DFT results

compound & system & functional & remark & result \\
\hline
otherwise H-passivated Si(001)-2×1 surface & reaction Ge2H5* → GeH* + GeH4(g) (elimination from an adsorbed fragment; the group's GeH3 leaves with one of its own H atoms) at the two atoms of one dimer (Si-Ge2H5 and Si-H), cell cross-section 2.36 nm² parallel to the surface & r2SCAN+rVV10 & the saddle covers only part of the step & zero-point correction to the activation barrier (from the start of the path) -0.07 eV \\
Pt(111) with a terrace Br density of 3.7 per nm² & etch step *PtBr + *Br → PtBr2(g) (the Pt is an adatom, and takes Br from the terrace), simulation cell with a 1.07 nm² cross-section parallel to the surface & r2SCAN+rVV10 & not checked against measurements; its electronic state is in doubt; other bonds change too; the open-shell product is less sure & reaction energy (to the separated products) 3.29 eV; desorption energy of the gaseous product 3.75 eV; desorption energy of the gaseous product (from its lowest adsorbed form found) 3.84 eV \\
gaseous Ni(OH)2⁺ & quartet, cation of: dihydroxonickel & B2GP-PLYP-D3(BJ)//ωB97X-D3(BJ) & the doublet is spin-contaminated, so the true gap may differ much & electronic energy of the doublet relative to the quartet 0.05 eV \\
amorphous 2:1:1 indium-gallium-zinc oxide & O atom (neighbours Zn at 2.04 Å (which has 4 O), In at 2.18 Å (5 O), In at 2.20 Å (5 O), In at 2.25 Å (6 O)), melt-quench model no. 3, without defects & DFT-r2SCAN & not checked against measurements; a learned potential made the glass & initial-state O 1s binding-energy shift (relative to its element's mean in the defect-free film) 0.24 eV \\
MFM capacitor at V = 0 (film: Pca21 Hf$_{0.5}$Zr$_{0.5}$O$_2$ (001), both electrodes: TiN (111) with Ti termination) & 8 cation layers thick, ordered alloy, rock-salt TiN strained to match the film, abrupt interfaces, single domain, polarization referenced to cubic fluorite, 1/2 extra N per outermost cation at the top interface, polarization pointing toward that interface & spin-polarized r2SCAN+rVV10 on geometries relaxed without spin & the same calculation in HSE06 missed its lab check; a band edge is near the Fermi level in r2SCAN+rVV10, so carriers may spill into the film & electron barrier (interface that the polarization points away from) 0.76 eV; electron barrier (interface that the polarization points toward) 0.32 eV; hole barrier (interface that the polarization points away from) 3.82 eV; hole barrier (interface that the polarization points toward) 4.26 eV \\
gas-phase reaction S(OEt)2 → S(OEt) + OEt & - & ωB97M-V//PBE0-D3(BJ) & not checked against measurements & bond dissociation enthalpy at 298 K 264.0 kJ/mol; Gibbs energy of reaction at 298 K and 1 bar 205 kJ/mol; Gibbs energy of reaction at 500 K and 1 bar 163 kJ/mol; Gibbs energy of reaction at 700 K and 1 bar 122 kJ/mol \\
pristine Ru(0001) & bis(cyclopentadienyl)dimethylhafnium adsorbed on a full inhibitor layer of pyridine (bound by pyridine → pyridine*; 2.5 per nm²), cell footprint 1.57 nm² & r2SCAN+rVV10 & - & shortest distance from the molecule's H to an inhibitor's H 2.08 Å; height of the precursor's Hf above the undisturbed layer's top heavy atom 3.9 Å; net Bader charge of the adsorbed molecule 0.00 e \\
the gas-phase insertion MoO2Br2 + SiCl2 → MoO2(SiBrCl2)Br & - & r2SCAN-D4//ωB97X-D3(BJ) & the same calculation in ωB97M-V missed its lab check on transition metals' reaction enthalpies; a species has a lower, rearranged form & reaction enthalpy at 298 K -112.8 kJ/mol \\